First-principles data

crystal; symmetry; case; method; remark; substitution energy [eV]
rhombohedral Al1 Ba2 Mg3; R-3m, rhombohedral; Sn_Al, 1 of 4 replaced; HSE06; doubtful: it includes the strain energy of another functional's geometry; -1.20